* Cu$_2$CdSiTe$_4$ (space group C2, monoclinic): DFT-HSE06 density 5.686 g/cm³, mean distance to the nearest neighbour 2.595 Å [experimental value: Cu2CdSiTe4 (stannite, I-42m): density = 5.86 g/cm³ (300 K, X-ray)]
* PbZnOTe (space group P63mc): DFT-PBEsol density 7.633 g/cm³, mean distance to the nearest neighbour 2.230 Å, lattice constant a 4.105 Å, lattice constant c 12.40 Å, mean distance from the Pb site to its 3 nearest neighbours 2.467 Å
* Ba$_5$Sb$_2$OTe (space group P4/mmm, tetragonal): DFT-HSE06 density 5.147 g/cm³, mean distance to the nearest neighbour 3.141 Å, lattice constant a 5.204 Å, lattice constant c 12.79 Å, mean distance from the Te site to its 2 nearest neighbours 3.346 Å
* C$_7$H$_5$As (space group Pc, monoclinic): r²SCAN+D3(BJ) density 1.703 g/cm³, mean distance to the nearest neighbour 1.173 Å, lattice constant a 3.943 Å, lattice constant b 5.674 Å, lattice constant c 14.35 Å, β of the conventional cell 94.83 °